{"compound": "Ta₂IrAu", "space_group": "P4/mmm", "method": "r²SCAN", "calculated bandgap [eV]": 0.0}